Calculated properties

With HSE06, we obtain for Cd3BN3 (space group P4/mmm) a calculated bandgap energy of 0.00 eV.

Calculations on AuScO2 (space group R-3m) (on the lattice of AgScO2) with evGW@r2SCAN yield a calculated bandgap energy of 3.52 eV.

With r2SCAN+D4, we obtain for Al2SeSCl2 (space group Pm, no. 6) (+1.2% [010] uniaxial strain) a calculated bandgap energy of 4.04 eV.

Calculations on C14H8S2 (space group P21/c, no. 14) (at 2 GPa) with r2SCAN+D4 yield a calculated bandgap energy of 2.61 eV.

With HSE06, we obtain for Al4Pt2WTi (space group Pmm2, no. 25) ((001) plane strained biaxially by -1%) a calculated bandgap energy of 0.00 eV.

With rVV10, we obtain for C17H15NO4 (space group P1, no. 1) (at 1.5 GPa) (remark: doubtful: the cell isn't fully relaxed) a calculated bandgap energy of 2.14 eV.

With r2SCAN+SOC, we obtain for La4PtSeS2 (space group Imma) (Imma order with 46% unlike pairs) a calculated bandgap energy of 0.00 eV.

With PBEsol+DMFT, we obtain for Ni4Pd4Fe (space group I4/mmm, no. 139) ((110) plane strained biaxially by -3%) a calculated bandgap energy of 0.00 eV.